elementary step *AlBr → *Al + *Br on Mo(111) by rev-vdW-DF2 (remark: this method missed its lab check) -> barrier height from the adsorbed reactant to the transition state 0.07 eV, energy of the activated complex relative to the reactant in the gas phase -3.57 eV
dissociation of adsorbed SiHCl2 into adsorbed SiHCl and Cl on Mo/Si-terminated tetragonal MoSi2(110) by r2SCAN+rVV10//rev-vdW-DF2 (remark: the same calculation in rev-vdW-DF2 missed its lab check) -> barrier height from the adsorbed reactant to the transition state 0.10 eV
surface step BO* -> B* + O* on MnP-type RhSi (011), Si-terminated, in the b < a < c axis setting by optB88-vdW//rev-vdW-DF2 (remark: the same calculation in rev-vdW-DF2 missed its lab check) -> barrier height from the adsorbed reactant to the transition state 2.45 eV
reaction SiCl2CH3* → SiClCH3* + Cl* on Si-terminated ZrSi2(021) (axes c < a < b) by optB88-vdW//rev-vdW-DF2 (remark: the same calculation in rev-vdW-DF2 missed its lab check; the barrier may be too low, as DFT didn't follow the whole path) -> barrier height from the adsorbed reactant to the transition state 0.47 eV
loss of one H atom from adsorbed HCHO to the surface, forming HCO* and H*, on Al-terminated RuAl(100) by optB88-vdW//rev-vdW-DF2 (remark: the same calculation in rev-vdW-DF2 missed its lab check) -> barrier height from the adsorbed reactant to the transition state 0.84 eV, energy of the activated complex relative to the reactant in the gas phase -1.17 eV
elementary step PO* → O* + P* on the Ru/Si-terminated (110) surface of RuSi in the CsCl structure by optB88-vdW//rev-vdW-DF2 (remark: the same calculation in rev-vdW-DF2 missed its lab check) -> barrier height from the adsorbed reactant to the transition state 1.02 eV
ring-opening step C6(ring, ad) → C6(chain, ad) on the Al-terminated Al3Ta(110) slab, chain-C6: a chain of bare carbon atoms, ring-C6: a ring of bare carbon atoms by RPBE//rev-vdW-DF2 (remark: the surface itself rearranges) -> barrier height from the adsorbed reactant to the transition state 0.56 eV
CHCHC(ads) → CCHC(ads) + H(ads) on Rh(111) at a C precoverage of 4.0 nm⁻², 1.01 nm² cell by RPBE//rev-vdW-DF2 (remark: the layer rearranges into a higher form than its reference, and a lower one may exist) -> barrier height from the adsorbed reactant to the transition state 0.80 eV, reverse activation barrier from the separately adsorbed products 0.47 eV, ΔEa,app (covered − clean), with gas-phase reference states 0.56 eV
CCHC(C)CHCHCC(a) → CCHCCHCHCC(a) + C(a) on the ruthenium (0001) surface by rev-vdW-DF2 (remark: this method missed its lab check) -> barrier height from the adsorbed reactant to the transition state 1.20 eV
dissociation of adsorbed SiF3 into adsorbed SiF2 and F on the Ni/Si-terminated NiSi(111) surface by optB88-vdW//rev-vdW-DF2 (remark: the same calculation in rev-vdW-DF2 missed its lab check) -> barrier height from the adsorbed reactant to the transition state 0.71 eV
dissociation of adsorbed CHNH2 into adsorbed CHNH and an adsorbed H atom on Ni-terminated δ-Ni2Si(100) (axes b < a < c) by r2SCAN+rVV10//rev-vdW-DF2 (remark: the same calculation in rev-vdW-DF2 missed its lab check) -> barrier height from the adsorbed reactant to the transition state 0.89 eV
dissociation of adsorbed Si2H6 into adsorbed SiH3SiH2 and H on W(110) by r2SCAN+rVV10//rev-vdW-DF2 (remark: the same calculation in rev-vdW-DF2 missed its lab check; an adsorbate has partly split; it probably has a faster way to split; further bonds break past the saddle) -> barrier height from the adsorbed reactant to the transition state 0.03 eV